{"compound": "clean (110) surface of tungsten", "system": "reaction MoO2Cl2 → MoO2Cl* + Cl* at a full inhibitor layer of trimethoxy(propyl)silane (bound by Si(nPr)(OMe)3 → SiC5H13O2* + CH2O* + ½ H2; 2.0 per nm²), 1.48 nm² cell, gas at 10 Pa", "method": "transition-state theory on optB88-vdW//r2SCAN+rVV10", "remark": "not checked against measurements; the adsorbed precursor is ionized, so this holds only at about one per cell; the inhibitors move aside, over an unknown barrier; with estimated vibrations", "log10 of the forward rate per site in s⁻¹ at 400 °C, ignoring the reverse reaction": 4.2}
{"compound": "amorphous SiO2 with 4.1×10¹⁴ OH/cm²", "system": "reaction APTES → SiC9H23NO3(H)* (in which the surface's O-H bond parts, with what it took from the surface in brackets; APTES = (3-aminopropyl)triethoxysilane), 1.45 nm² cell, gas at 10 Pa", "method": "transition-state theory on ωB97M-V//r2SCAN+rVV10", "remark": "r2SCAN+rVV10 missed its lab check on sticking probabilities; no saddle was found; one patch of a glass that a learned potential made; the slab has a lower form", "log10 of the forward rate per site in s⁻¹ at 250 °C, ignoring the reverse reaction": 4.2}
{"compound": "clean (110) surface of molybdenum", "system": "reaction MoOCl4 → MoOCl3* + Cl* at a full inhibitor layer of 3-hexyne (bound by hexyne → C6H9* + ½ H2; 3.3 per nm²), 1.54 nm² cell, gas at 10 Pa", "method": "transition-state theory on r2SCAN+rVV10", "remark": "not checked against measurements; the adsorbed precursor is ionized, so this holds only at about one per cell; with estimated vibrations", "log10 of the forward rate per site in s⁻¹ at 400 °C, ignoring the reverse reaction": 4.1}
{"compound": "pristine TiN(100)", "system": "reaction MeSO3H → O3SMe* + H* (by O-H scission, with the H going to the surface's N; MeSO3H = methanesulfonic acid), 1.16 nm² cell, gas at 10 Pa", "method": "transition-state theory on optB88-vdW//r2SCAN+rVV10", "remark": "r2SCAN+rVV10 missed its lab check on sticking probabilities; no saddle was found", "log10 of the forward rate per site in s⁻¹ at 250 °C, ignoring the reverse reaction": 4.4}
{"compound": "Al2O3 (amorphous, bare surface)", "system": "reaction Hf(MeCp)2Me(OMe) → Hf(MeCp)2(OMe)* + Me* (Hf(MeCp)2Me(OMe) = methoxo(methyl)bis(methylcyclopentadienyl)hafnium), 1.11 nm² cell, gas at 10 Pa", "method": "transition-state theory on r2SCAN+rVV10", "remark": "this method missed its lab check on sticking probabilities; no saddle was found; one patch of a glass that a learned potential made; the adsorbed molecule has a nearly broken bond", "log10 of the forward rate per site in s⁻¹ at 250 °C, ignoring the reverse reaction": 4.1}
{"compound": "clean TiSi2(001) with the C54 structure", "system": "reaction MoO2Cl2 → MoO2Cl* + Cl* at a full inhibitor layer of butanethiol (bound by BuSH → C4H9S* + H*; 5.1 per nm²), less one molecule per cell,, 1.57 nm² cell, gas at 10 Pa", "method": "transition-state theory on r2SCAN+rVV10", "remark": "not checked against measurements; from a constrained structure, not a true saddle; the slab has a lower form; with estimated vibrations", "log10 of the forward rate per site in s⁻¹ at 400 °C, ignoring the reverse reaction": 4.2}
{"compound": "a-WO3 with 4.1 OH/nm² (W native oxide model)", "system": "reaction aniline → C6H7N(H)* (in which the surface's O-H bond parts, with what it took from the surface in brackets), 1.46 nm² cell, gas at 10 Pa", "method": "transition-state theory on HSE06-D3(BJ)//r2SCAN+rVV10", "remark": "r2SCAN+rVV10 missed its lab check on sticking probabilities; no saddle was found; one patch of a glass that a learned potential made", "log10 of the forward rate per site in s⁻¹ at 250 °C, ignoring the reverse reaction": 4.4}